First-principles data

crystal & system & method & remark & position of the band's lowest-lying mode in the harmonic approximation [1/cm] & highest harmonic normal-mode frequency within the band [1/cm] & harmonic vibrational frequency for an electric field normal to the surface [1/cm] & harmonic vibrational wavenumber for polarisation in the surface plane [1/cm] \\
\hline
hydroxyl-terminated α-Al2O3(0001) (15.3 μ-OH/nm²) & band of the bend of OH bonded to two Al and Ru (the 3rd highest in wavenumber of 3 such; 2 modes per cell) at the reacting site after the step O-H* + Ru(EtCp)2 → O-Ru(EtCp)* + EtCpH, simulation cell of 1.4 nm² & r2SCAN+rVV10 & such values missed their lab check in r2SCAN+rVV10; the product may have lower forms & 890 & 900 & 896 & 890 \\